With r²SCAN+rVV10, we obtain for 2D PbSnTe$_2$ (SnS prototype), top Sn+Te, bottom Pb+Te (energy-minimized from a polar starting model) (remark: not checked against measurements) a lattice parameter (armchair) of 4.613 angstrom, a lattice constant along the zigzag direction of 4.558 angstrom, a thickness t between the top and bottom planes of atoms of 3.15 angstrom, a polar displacement of the metal atoms along the armchair direction of 0.149 angstrom, a 2D polarization (in-plane) of 141 pC/m and an electrostatic potential offset of the upper vacuum from the lower vacuum of -0.344 V.
With r²SCAN ΔSCF on r²SCAN+rVV10 geometries, we obtain for a C atom (in C2H3O2; bonded to 3 H and C) of reacted acetic acid (split into C2H3O2 (on Si) and H (on N)) on clean β-Si$_3$N$_4$(10$\bar{1}$0) surface (adsorption density 0.76 nm⁻²) (remark: not checked against measurements; other products may be lower) an initial-state C 1s CLS vs. C with 3 H and one C as nearest neighbors in AcOH vapor of 2.11 eV.
Calculations on the complex formed by N substituting for O and Al substituting for Ge in tetragonal germania (charge +1, spin 1/2, about C1 symmetry, nucleus: Ge with 5 O at 1.84 to 1.92 Å and 1 N at 1.94 Å, 1.94 Å from the atom with the most spin) with DD-PBE0 on HSE06 geometries (remark: this charge is never the stable one; the isotropic part lacks core polarization) yield a ⁷³Ge isotropic HF parameter a of 13.8 MHz and a ⁷³Ge axial hyperfine parameter b (defined by A∥ = a + 2b) of 0.39 MHz.
With r²SCAN, we obtain for interstitial S in PtAl2 (Fm-3m) (most stable site, S takes a site of Pt and pushes that atom out, S next to 8 Al, host Pt displaced off the lattice sites) (remark: rough, from a coarse k-mesh) a relaxation volume ΔV$_{rel}$ of 10.6 Å^3.
With RPBE//r²SCAN+rVV10, we obtain for the etch step (*O)2Si(OH)2 + H2O(g) + NH3(g) → (*O)Si(OH)3 + *OH + NH3(g) (H2O breaking the Si-O back bond, with NH3 as the proton's relay; once the site has reacted with 1 H2O) on OH-terminated amorphous SiO$_2$ (4.1 OH nm⁻²) (Si site with initial Si-O bond lengths of 1.61, 1.63, 1.63 and 1.63 Å, cleavage of the 1.63 Å bond, 1.45 nm² surface cell) (remark: r2SCAN+rVV10 missed its lab check on barriers; a higher saddle may lie on the way; one patch of a glass that a learned potential made; one site of one small amorphous model; the surface is metastable, as it has a lower form) a reverse barrier height measured from the adsorbed product state of 0.64 eV.
With r²SCAN+rVV10, we obtain for a C atom (in C5H2F5O2; bonded to O and 2 C, and to N of the surface) of reacted hexafluoroacetylacetone (enol) (split into C5H2F5O2 (on Al and N) and F (on Al)) on clean AlN(10$\bar{1}$0) (adsorption density 1.08 nm⁻²) (remark: other products may be lower) a bond length d(C-O) of 1.42 angstrom, a minimum C–C bond length of 1.53 angstrom, a largest bonded C–C distance of 1.66 angstrom, a length of the C-N bond to the substrate of 1.46 angstrom and a vertical position with respect to the top non-H surface atom prior to adsorption of 1.3 angstrom.
With a mean-field microkinetic model on RPBE//rev-vdW-DF2 (worse than guessing on published processes), we obtain for Ni(iPr-dad)2/H$_2$ thermal ALD of Ni on Ni(111) (doses: 10 Pa for 2 s then 100 Pa for 10 s, with 5 s purges, iPr-dad: 1,4-diisopropyl-1,4-diazabutadiene) (remark: this model missed its lab check; the model has no sink for the precursor's carbon, so any that stays limits growth; no growth of Ni; that may be false, as this functional puts deposition too far uphill) a net growth per cycle (GPC) of Ni at 100 °C of 0.00 atoms/nm², a net growth per cycle (GPC) of Ni at 200 °C of 0.00 atoms/nm², a net growth per cycle (GPC) of Ni at 300 °C of 0.00 atoms/nm² and a net growth per cycle (GPC) of Ni at 400 °C of 0.00 atoms/nm².
Calculations on the band of the twist of CH2 bonded to C and Ru (mixed with the rock of CH2 bonded to C and Ru; the lower in wavenumber of 2 such; one mode per cell) at the reacting site after the step Ru(dmbd)(CO)3 → Ru(dmbd)(CO)2* + CO* (dmbd = 2,3-dimethylbutadiene) on clean Mo(110) (slab model with a cell area of 1.1 nm²) with PBEsol (remark: not checked against measurements; the product may have lower forms) yield an IR intensity per cell with the field normal to the surface of 0.8 km/mol.
Calculations on the decomposition of adsorbed MoCl$_5$ to adsorbed MoCl$_4$ and adsorbed Cl on silicon-terminated tetragonal MoSi$_2$(112) with 6.5 preadsorbed chlorine atoms per square nanometer (periodic surface cell of 1.24 square nanometres) with optB88-vdW//rev-vdW-DF2 (remark: the same calculation in rev-vdW-DF2 missed its lab check on clean surfaces' barriers; the barrier may be far too high, as the path may not begin at the reactant's lowest pose; the saddle has no imaginary mode on a rigid slab; the surface itself rearranges; the layer rearranges into a higher form than its reference, and a lower one may exist; may include a further rebuilding of the surface; the saddle is mainly another motion than the bond's breaking; it binds differently on the clean surface; further bonds break past the saddle) yield a difference in gas-referenced transition-state energy between the covered and clean surfaces (covered − clean) of 3.91 eV.
With r²SCAN on HSE06 geometries, we obtain for S substituting for O in monoclinic gallium(III) oxide (charge +1, spin 1/2, on the O site with 3 Ga at a mean 1.91 Å, about C1 symmetry, nucleus: O with 3 Ga at 1.85 to 1.92 Å, 3.24 Å from the atom with the most spin) (remark: this charge is never the stable one; in a test radical the isotropic part was over 25% off the all-electron value) an a$_{iso}$(¹⁷O) of -11.4 MHz and a ¹⁷O dipolar hyperfine coupling T (A∥ = a$_{iso}$ + 2T) of -5.34 MHz.
Calculations on the gas-phase dissociative electron attachment e⁻ + TeH(NHtBu) → TeH⁻ + NHtBu with ωB97M-V//ωB97X-D3(BJ) (remark: not checked against measurements) yield a 0 K thermochemical limit for the reaction of -0.06 eV.
Calculations on a surface Hf atom (bonded to 5 O and N, and to N of the adsorbate; 1.2 Å below the adsorbate-free surface's top heavy atom) beside intact adsorbed N2H4 on aminated monoclinic HfO$_2$(001) with 3.8 × 10¹⁴ cm⁻² bridging NH$_2$ and 3.8 × 10¹⁴ cm⁻² bridging OH (adsorption density 0.95 nm⁻²) with r²SCAN ΔSCF on r²SCAN+rVV10 geometries (remark: its lab check passed, but had no case like this; the surface is metastable, as it has a lower form; less sure for a transition metal in a compound) yield a ΔBE(Hf 4f7/2) vs. the substrate peak of -0.19 eV, a Hf 4f7/2 CLS in the initial-state approximation, relative to the substrate peak of -0.33 eV and a final-state component of the Hf 4f7/2 CLS (referenced to the substrate line) of 0.14 eV.
With RPBE on r²SCAN geometries, we obtain for amorphous Ti$_{35}$Al$_{15}$N$_{50}$ with one Ti atom replaced by B (averaged over sites) (remark: not checked against measurements; a learned potential made the glass) a site-substitution energy against elemental bulk B and Ti of 2.18 eV.
With rev-vdW-DF2, we obtain for the band of the antisymmetric Ge-H stretch of GeH3 bonded to Si (4 modes per cell) at the reacting site after the step Ge2H6(g) → GeH3* + GeH3* (at two neighbouring top atoms (bare Si and bare Si)) on Si(111) slab with H atoms on the remaining surface sites (slab model with a cell area of 1.2 nm²) (remark: the product may have lower forms) an average length of the bonds undergoing the stretching vibration of 1.542 angstrom.
With r²SCAN+rVV10, we obtain for the ligand transfer F* + AlCl(CH3)2 → Cl* + AlF(CH3)2, which hands Cl to a top Ni atom (originally bonded to 5 F) on NiF$_2$ (110) (in-plane supercell area: 1.20 nm2) (remark: the ligand ends on another atom) a product-state Cl-Ni distance between the atoms intended to bond of 3.65 angstrom.
Calculations on an O atom (of a hydroxyl; neighbours Zn at 2.05 Å (which has 4 O), In at 2.16 Å (5 O), In at 2.51 Å (6 O); H at 0.988 Å; 0.99 Å from the defect) at two interstitial H from a split H2 (charge 0; as one H on metal and a hydroxyl; the metals nearest to either H are Zn at 1.7 Å, Zn at 1.8 Å, Zn at 2.2 Å, In at 2.6 Å and In at 2.8 Å) in a-InGaZnO (In:Ga:Zn = 2:1:3) with LAK ΔSCF on r²SCAN geometries (remark: a learned potential made the glass) yield an O 1s chemical shift in binding energy, referenced to the average of all O sites in the defect-free film of 1.65 eV.